Simulation summary

At the r²SCAN+rVV10 level, antipolar orthorhombic (Pbca) Hf0.5Zr0.5O2 with Tm on 6.25% of the cation sites and compensating vacancies on 1.56% of the O sites (stress-free, one quasi-random Hf15Zr15Tm2O63 cell) shows a mean Bader charge of Tm of 2.20 e, a mean Bader charge of Hf of 2.73 e, a mean Bader charge of Zr of 2.69 e and a mean Bader charge of O of -1.36 e.